Computed values

Compound, Space group, System, measured, Functional, Remark, Result
intermetallic Pt₃AgAu, Cm, -, -, PET-OMAD-S (machine-learned potential), -, formation energy from the elements 0.01 eV atom⁻¹
Ba₄SnGeBi₄, Cm, -, -, r²SCAN, -, calculated band-gap energy 0.00 eV
intermetallic HfPt₄In, P2₁/m, "neutral antisite In on the Hf sublattice (In(Hf)), 24-atom cell", -, GGA-PBEsol, -, density of states N(E) averaged over approximately EF ± 0.4 eV 0.454 states/eV per atom
MgZnTe₂ (magnesium zinc telluride), Pm, -, -, PET-OMat-S+D3(BJ) (machine-learned potential), -, cell volume per atom 30.6 Å³ per atom
CoFCl, -, sheet, -, GGA-PBEsol, -, IP 5.85 eV
intermetallic Mn₂Fe₃Al₃, Immm, "(010) surface, 7.9 Å film", -, GGA-PBEsol, doubtful, specific surface energy 2.61 J m⁻²
ZnIn₂GeO₆, C2/m, "neutral Zn monovacancy (V(Zn)), 40-atom cell", -, r²SCAN, -, mean outward displacement of first-shell atoms from the defect site 0.058 Å; greatest distance moved by any host atom 0.167 Å
Zr₂PtGe₂ (zirconium platinum germanide), C2/m, "(100) surface, 8.9 Å film", -, SOGGA, doubtful: it includes the strain energy of another functional's geometry, specific surface energy 2.07 J m⁻²
TiTe2, R-3m, "sheet, 4 layers", -, rVV10, -, cleaving energy 0.43 J m⁻²
PtGaSi (platinum gallium silicide), P4/nmm, "(100) surface, 10.3 Å film", -, r2SCAN+rVV10, -, workfunction 4.83 eV
Y₄As₃Sb, Cmmm, -, -, GGA-PBEsol, -, formation energy from the elements -1.48 eV atom⁻¹
famatinite Cu3SbS4, I-42m, "Re substituting for Cu (site 1 of 2), 1 in 12", -, PET-MAD-S 1.6 (machine-learned potential), -, energy of substitution 1.43 eV
SrAgBiSe₃ (strontium silver bismuth selenide), P2₁/m, -, -, PET-MAD-S 1.6 (machine-learned potential), -, Voigt–Reuss–Hill shear modulus 19.58 GPa; Hill-averaged Young's modulus 50.50 GPa; Voigt-Reuss-Hill Poisson ratio ν_VRH 0.289; isotropic aggregate VP 3.206 km s⁻¹; vt (polycrystal) 1.746 km s⁻¹; θD^el 191.8 K
Cu4Si, I4/m, "(110) surface, 7.9 Å film", -, rev-vdW-DF2, doubtful: it includes the strain energy of another functional's geometry, specific surface energy 1.80 J m⁻²
intermetallic Ca₂LaCu, P4mm, "(110) surface, 5.1 Å film", -, HISS+SOC, doubtful: it includes the strain energy of another functional's geometry, specific surface energy 0.52 J m⁻²
IrSb2, P21/c, "(001) surface, 6.1 Å film", -, r²SCAN, -, specific surface energy 0.94 J m⁻²
intermetallic HfAuAl, F-43m, "neutral antisite Hf on the Al sublattice (Hf(Al)), 48-atom cell", -, HSE06, -, calculated largest energy gap near the Fermi level 0.371 eV; calculated HOMO-LUMO gap 0.077 eV; total magnetic moment per cell 1 Bohr magnetons; maximum site-projected spin moment 0.438 Bohr magnetons
intermetallic Th₅Pb₃, P6₃/mcm, "Y incorporated on the Th sublattice (Y(Th)) (8-fold site), 1 in 20", -, r2SCAN+SOC, -, density of states N(E) averaged over approximately EF ± 0.4 eV 0.798 states/eV per atom
rhombohedral graphite (carbon), R-3m, "substitutional Li atom (Li(C)), 1 in 64", -, TM, doubtful: the cell's symmetry or starting geometry may have kept it from a lower structure, total magnetic moment per cell 2.945 Bohr magnetons; maximum site-projected spin moment 0.421 Bohr magnetons
ScSb₅Se₆Te₃, Cm, "two-dimensional (2D) nanosheet, 2 layers", -, PET-OMAD-S+D3(BJ) (machine-learned potential), -, cleaving energy 0.76 J m⁻²
PbSnS₂ (lead tin sulfide), R-3m, -, PbSnS2 (Pnma): optical gap = 1.05 eV, HSE06, -, calculated largest energy gap near the Fermi level 0.257 eV; calculated HOMO-LUMO gap 0.257 eV
FeCo3Pd3, Imm2, "(100) surface, 6.6 Å film", -, r²SCAN, -, density of states N(E) averaged over approximately EF ± 0.2 eV 0.636 states/eV per atom; spin polarization P close to the Fermi level -52.61 %; maximum site-projected spin moment 3.231 Bohr magnetons
intermetallic Zr₆Ga₂Al, -, "thin (10-10)-oriented layer, about 13 Å thick (on the ordered crystal's own axes), with In for the outermost Ga", -, LDA, -, calculated band-gap energy 0.00 eV
gadolinium tetraboride, P4/mbm, "Ga incorporated on the B sublattice (Ga(B)) (site 3 of 3), 1 in 32", -, GGA-PBEsol, -, a-axis lattice constant 7.171 Å; c-axis length 4.047 Å; average distance from the dopant site to its 5 nearest neighbors 2.050 Å; per-atom volume change ΔV/V0 3.178 %